strontium iron fluoride (SrFeF6) [#166] / HSE06 / theoretical band gap: 0.91 eV
Rb2BaHg2Se4 [C2/m] / r2SCAN+rVV10 / field gradient Vzz (Hg): -18.3 ×10²¹ V/m² / field gradient's asymmetry (Hg): 0.95 / quadrupole coupling size (Hg): 171 MHz / highest NQR line (Hg): 97.8 MHz
cesium gold selenide (CsAu3Se2) [#164] / r2SCAN+rVV10 / field gradient Vzz (Au): -41.3 ×10²¹ V/m² / field gradient's asymmetry (Au): 0.13
tungsten disilicide (110)/1L molybdenum ditelluride contact / r2SCAN+rVV10 / change of vacuum level on adding the sheet: -0.224 eV